Q: What does r2SCAN meta-GGA give for the Nb-Sn-Pb compound Nb10SnPb in C2/m (uniaxially strained by -1.5% along [100])?
A: The wavenumber of the lowest-lying optical phonon at the Brillouin zone centre (negative if imaginary) is 61.59 cm-1.

Q: What does SG4 give for Y3PtAl3Si2 in P-62m?
A: The wavenumber of the lowest-lying optical phonon at the Brillouin zone centre (negative if imaginary) is 111.7 cm-1.